SnCl$_{2}$⁻ formation from gaseous SnCl$_{2}$(CO) by electron-induced dipolar dissociation with loss of CO⁺ was studied in B2GP-PLYP-D3(BJ)//ωB97X-D3(BJ) (remark: not checked against measurements), where its thermochemical reaction threshold ΔE(0 K) equals 12.67 eV. the aqueous half-reaction [Fe(H2O)6]³⁺ + e⁻ ⇌ [Fe(H2O)6]²⁺ was studied in ωB97M-V/SMD//B3LYP-D4 with 12 explicit outer waters (remark: the method's mean absolute error on like measurements is 0.19 V), where its standard reduction potential E° versus the standard hydrogen electrode equals 1.03 V. ZrO$_{2}$ (Pca2₁) doped with Ti at 6.25% of the cation sublattice (-3% biaxially strained (001) film, disorder represented by a single Zr$_{30}$Ti$_{2}$O$_{64}$ SQS, concerted polarization flip along the tetragonal pathway) was studied in DFT (LDA) (remark: the same calculation in r2SCAN+rVV10 missed its lab check; real films switch at far lower fields), where its intrinsic coercive field from the maximum slope of the switching path, forward equals 11.6 MV/cm and its theoretical intrinsic coercivity from the steepest slope of the polarization-reversal path, backward equals 11.6 MV/cm. The point defect B$_{i}$ in sinoite (Si$_{2}$ON$_{2}$) was studied in r²SCAN with HSE06 band edges (remark: a lower state may be missing; a charge may not be stable; an unsure finite-size correction; the carriers may be the host's own; the host's gap may be too narrow), where its ε(-2/-3) − E$_{v}$ equals 6.36 eV and its E$_{c}$ − ε(-2/-3) equals 0.25 eV. Within PBE0-D3(BJ)//ωB97X-D3(BJ), electron-impact cracking of CH$_{2}$FCHF$_{2}$ gas to CH$_{2}$FCF$_{2}$⁺ + H + 2e⁻ (parent molecule: 1,1,2-trifluoroethane) is found to have a thermochemical reaction threshold ΔE(0 K) of 12.42 eV. CO$_{2}$/NiAl(110), clean surface (coverage 1.08 per nm², reacted: split into O (on Al and Ni) and CO (on Ni), 1 C-O bond opened) was studied in rev-vdW-DF2 (remark: the same calculation in r2SCAN+rVV10 missed its lab check; other products may be lower), where its reaction energy for chemisorption from the gas, with reaction at the surface (negative = exothermic) equals -1.34 eV. Within LAK on r²SCAN geometries, an O atom (bonded to 2 In, 1 Ga and 1 Zn; 3.09 Å from the defect) at an O vacancy (charge 0; the missing O was bonded to 1 In and 2 Ga; nearest metals Ga at 1.5 Å, In at 1.7 Å, Ga at 2.9 Å, In at 3.0 Å and Zn at 3.2 Å) in amorphous indium gallium zinc oxide with an atomic ratio of In:Ga:Zn = 4:2:3 (remark: such values missed their lab check; a learned potential made the glass; the sign means little, as η is near 1) is found to have an electric quadrupole coupling constant C_Q of the O-17 nucleus of 2.91 MHz. A Ga atom (bonded to 6 O; to 5 O without the defect; 3.86 Å from the defect) at an O vacancy holding two H (charge 0; as two H on metals; the missing O was bonded to 3 Ga; nearest metals Ga at 1.7 Å, Ga at 1.9 Å, Ga at 2.1 Å, Ga at 2.9 Å and Ga at 3.2 Å) in amorphous Ga$_{2}$O$_{3}$ was studied in DFT-r2SCAN (remark: not checked against measurements; a learned potential made the glass; with the core hole its sign may differ), where its initial-state Ga 1s core-level binding energy shift relative to the Ga average in the defect-free film equals -0.15 eV and its ΔE$_{B}$(Ga 1s, initial state) with respect to the same site in the defect-free cell equals 0.05 eV. Within HSE06 on r²SCAN+rVV10 geometries, a free-standing (011) film of 5 cation layers cut from non-polar orthorhombic (Pbcn) Hf0.5Zr0.5O2 (indexed on a 4.9 × 5.7 × 5.2 Å cell, Hf and Zr in alternate planes, bare) (remark: this method missed its lab check; it may have no barrier to the lower form; only metastable; the k-mesh can miss a band edge) is found to have a bulk-referenced ionization potential on the side with the higher vacuum level of 7.66 eV and an ionisation potential from the bulk valence band maximum at the lower-vacuum-level face of 7.37 eV. Within ωB97M-V//r²SCAN+rVV10, dicarbonyl(cyclopentadienyl)(ethyl)ruthenium adsorbed on a full inhibitor layer of bis(dimethylamino)dimethylsilane (bound by SiMe2(NMe2)2 + H* → SiC4H12N* + C2H7N; 0.7 per nm²) on methylated amorphous SiO$_{2}$ as a model for SiOCH, with 2.8 Si–CH$_{3}$ nm⁻² and 1.4 OH nm⁻² (slab cell with a surface area of 1.45 nm²) (remark: not checked against measurements; one patch of a glass that a learned potential made; the slab may have a lower form) is found to have a ΔE$_{ads}$ for the molecularly adsorbed state (negative = stable) of -0.75 eV. Within DFT-PBEsol, Al-doped rutile TiO$_{2}$ with 4 Al replacing Ti and 2 O vacancies per 12 formula units (lowest arrangement found, stress-free, space group Pmma, the ideal rutile cell's axes a ≤ b) (remark: not checked against measurements) is found to have a unit cell parameter a of 4.536 Å, a b-axis length of 4.536 Å, a lattice parameter c of 2.936 Å, a volume per formula unit of 30.14 Å³ and a maximum lattice angle deviation from 90° of 3.7 °. The reaction Mo(PhEt)2 → C16H19Mo* + H* (by C-H scission, on the surface's metal atoms; Mo(PhEt)2 = bis(ethylbenzene)molybdenum) at a full inhibitor layer of bis(dimethylamino)dimethylsilane (bound by SiMe2(NMe2)2 → SiC4H12N* + C2H6N*; 1.1 per nm²), less one molecule per cell, on bare TiN(100) surface (slab cell with a surface area of 1.78 nm²) was studied in optB88-vdW//r²SCAN+rVV10 (remark: not checked against measurements; a structure isn't fully relaxed), where its energy of the adsorbed products relative to the separated reactants equals -2.51 eV. NbN in Fm$\bar{3}$m ((001)[110] shear loading, all other σ$_{ij}$ = 0) was studied in DFT-r2SCAN (remark: in r2SCAN the structure is unstable, or nearly so, even before it's strained), where its Cauchy shear stress at 1.4% shear strain equals 0.92 GPa, its Cauchy shear stress at 3.5% shear strain equals 2.50 GPa, its Cauchy shear stress at 7% shear strain equals 5.63 GPa, its Cauchy shear stress at 10.5% shear strain equals 8.15 GPa, its Cauchy shear stress at 14% shear strain equals 9.95 GPa and its Cauchy shear stress at 15.8% shear strain equals 10.1 GPa. the reaction PtCl2(CO)2* + SiH3* → PtCl(CO)2* + SiH3Cl* on Si-terminated PtSi(011) (axes b < a < c) was studied in harmonic transition-state theory on rev-vdW-DF2 (remark: this method missed its lab check on barriers; a bond is so stretched that an adsorbate may be little more than its pieces; the barrier may be far too high, as the path may not begin at the reactant's lowest pose; further bonds break past the saddle), where its 300 °C reverse rate constant per site at unit coverages, log10(k/s⁻¹) equals 8.7. Within r²SCAN ΔSCF, an O atom (bonded to 4 Hf at 2.09 to 2.50 Å; 4.6 Å into the monoclinic HfO2(010) from the electrode's outer plane) in a stack of TiN(001)/m-HfO$_{2}$(010)/TiN(001) (+3.7 O/nm²) (remark: atoms' shifts narrowly missed their lab check; one small model of the interface; the shift's zero is unsure by a few tenths of an eV) is found to have an O 1s peak shift towards higher binding energy from the average position in monoclinic HfO$_{2}$(010) at 3 to 5.5 Å from the metal surface of 0.06 eV. The reaction PH3(g) → PH2* + H* (dissociative adsorption) at the two atoms of one dimer (bare Si and bare Si) on 2×1 reconstruction of the clean Si(001) surface (lateral cell area of 2.36 nm²) was studied in transition-state theory on rev-vdW-DF2//r²SCAN+rVV10 (remark: r2SCAN+rVV10 missed its lab check on barriers), where its log10 of the surface reaction rate constant in s⁻¹, starting from the adsorbed state, at 1000 °C equals 10.1. Within rev-vdW-DF2, the surface step Al(CH$_{3}$)$_{3}$* + ScBr$_{3}$* → Al(CH$_{3}$)$_{3}$Br* + ScBr$_{2}$* on the Al/Sc-terminated (111) face of Al$_{3}$Sc (remark: this method missed its lab check; the saddle is only one stage's, and another may be higher; DFT didn't follow the whole path; the top lies below the separated reactants or products) is found to have an activation energy relative to the separately adsorbed reactants of 0.71 eV. Within scalar-relativistic PBE0, an isolated pair of neutral Br and Hg atoms (lowest electronic state found, relative to the separate atoms) (remark: not checked against measurements) is found to have an interaction energy ΔE$_{int}$ at 1.4 Å of 40.38 eV, an interaction energy ΔE$_{int}$ at 1.5 Å of 26.09 eV, an interaction energy ΔE$_{int}$ at 1.6 Å of 16.61 eV, an interaction energy ΔE$_{int}$ at 1.8 Å of 6.118 eV, an interaction energy ΔE$_{int}$ at 2 Å of 1.570 eV and an interaction energy ΔE$_{int}$ at 2.2 Å of -0.266 eV. Within RPBE ΔSCF on r²SCAN+rVV10 geometries, a surface Ru atom (bonded to 9 Ru, and to 2 O of the adsorbate; 0.1 Å above the adsorbate-free surface's top heavy atom; one of 2 alike) beside intact adsorbed RuO4 on clean Ru(0001) (areal coverage of 0.99 per square nanometer) (remark: its lab check passed, but had no case like this; partly dissociated, with a bond stretched by over 18%; at best metastable, as a reacted form is lower) is found to have a Ru 3d5/2 binding energy (referenced to the Fermi level, calibrated to one measured line) of 280.22 eV and a Ru 3d5/2 binding energy shift relative to the substrate peak of 0.23 eV. The reaction Si-O + H2O → Si-OH + H-O of one molecule with one Si-O bond in a-Na$_{2}$Si$_{2}$O$_{5}$ (at one 1.67 Å bond picked for a low product, with the attacked Si bonded to 4 O, and the leaving O to 2 Si and 1 Na at angles of 92° and 150° to the bond, with the molecule beside it, before it reacts) was studied in r²SCAN+rVV10 (remark: a learned potential made the glass; other bonds change too), where its r(Si_attacked–O_leaving) equals 1.67 Å, its Si–O distance (attacked atom to the molecule's O) equals 3.19 Å, its distance between the O of the molecule and the transferred H equals 0.98 Å and its leaving O–transferred H separation equals 2.53 Å. Within harmonic transition-state theory on r²SCAN+rVV10//rev-vdW-DF2, the reaction Ti(Cp)* → Ti(cyclo[CCHCHCHCH])* + H* on Al-terminated γ-TiAl(110) (remark: the same calculation in rev-vdW-DF2 missed its lab check on barriers; the energy of spin polarization is rev-vdW-DF2's; the slab's lower magnetic state isn't used) is found to have a 200 °C forward rate constant, log10(k/s⁻¹) of -4.9, a 300 °C forward rate constant, log10(k/s⁻¹) of -1.9 and a 400 °C forward rate constant, log10(k/s⁻¹) of 0.3. the gas-phase reaction SnH3(NEtMe) → SnH4 + MeN=CHMe was studied in transition-state theory on CCSD(T)//PBE0-D3(BJ) (remark: not checked against measurements), where its lg(k∞/s⁻¹) at T = 200 °C equals -15.3, its lg(k∞/s⁻¹) at T = 300 °C equals -10.3 and its lg(k∞/s⁻¹) at T = 400 °C equals -6.8. the gas-phase ion-pair formation e⁻ + AsMe → As⁻ + CH3⁺ + e⁻ was studied in r²SCAN-D4//ωB97X-D3(BJ) (remark: not checked against measurements), where its thermochemical reaction threshold ΔE(0 K) equals 11.63 eV. TiO$_{2}$ (rutile) ((100) film strained 25% of the way to the lattice of IrO2, space group P42/mnm, the ideal rutile cell's axes) was studied in DFT (LDA) (remark: not checked against measurements), where its unit cell parameter a equals 4.522 Å, its b-axis length equals 4.524 Å, its lattice parameter c equals 2.974 Å and its volume per formula unit equals 30.42 Å³.